First-principles data

With HSEsol, we obtain for the (111) surface of Ca2Rh (Fm-3m) (3.9 Å film) an electron work function of 2.74 eV.
With r2SCANh, we obtain for Si substituting for As (next to 4 Al) in Al2BP2As (P3m1) (1 in 8) a computed largest energy gap near the Fermi level of 0.513 eV and a computed energy of the lowest unoccupied state relative to the highest occupied state of 0.000 eV.
Calculations on a (110)-oriented surface of tetragonal Ta2Ni3 (P4/nmm) (thickness t = 6.6 Å) with r2SCAN+rVV10 yield a surface energy per unit area of 2.71 J m-2.
With r²SCAN, we obtain for a neutral silver antisite on the barium site in orthorhombic BaAg2GeS4 (I222) (calculated in a cell of 32 atoms) a mean outward NN displacement Δr around the defect of 0.023 Å and a largest displacement of a host atom of 0.411 Å.
With r²SCAN, we obtain for indium at the tin position in triclinic SrAg2SnS3Se (P1) (1/4 substitution) an a-axis lattice constant of 6.328 Å, a b of 6.345 Å, a c lattice constant of 6.367 Å, an average distance from the dopant site to its 4 nearest neighbors of 2.492 Å and a ΔV_atom/V_atom of -1.442 %.
With PBEsol0, we obtain for a neutral lithium antisite on the yttrium site in scheelite lithium yttrium tetrafluoride (calculated in a cell of 24 atoms) a net magnetic moment of the simulation cell (spin only) of 2 μB and a largest local magnetic moment (spin contribution) of 0.545 μB.
Calculations on the (010) surface of GaAl3N2P2 (Cm) (6.9 Å film) with r²SCAN yield a CBM depth below vacuum of 3.51 eV.
Calculations on a (100)-oriented surface of orthorhombic Zn5Se2Te3 (Imm2) (thickness t = 4.2 Å) with GGA-PBEsol yield a surface energy per unit area of 0.29 J m-2.
With HSE, we obtain for a (11-20)-oriented surface of rhombohedral MgLa2SnO6 (R-3) (thickness t = 11.4 Å) a computed Eg^dir of 4.336 eV.
With revTPSS, we obtain for a (11-20)-oriented surface of rhombohedral SrCaNCl (R3m) (thickness t = 11.2 Å) (remark: doubtful: it includes the strain energy of another functional's geometry) a surface energy per unit area of 0.87 J m-2.
With MACE-MPA-0+D3(BJ) (machine-learned potential), we obtain for BiTe2 (C2/m) an enthalpy of formation of -0.14 eV atom⁻¹.
With HISS, we obtain for a (110)-oriented surface of orthorhombic MgCdTe2 (Pmn21) (thickness t = 11.9 Å) an E_vac − E_VBM of 6.33 eV.